compound & symmetry & system & functional & mean distance from Te to its 4 nearest neighbours [Å] & mean distance from S to its 4 nearest neighbours [Å] \\
\hline
Na$_2$Cs$_2$TeS & #11 & (2,2) superlattice & DFT-PBE & 3.166 & 2.908 \\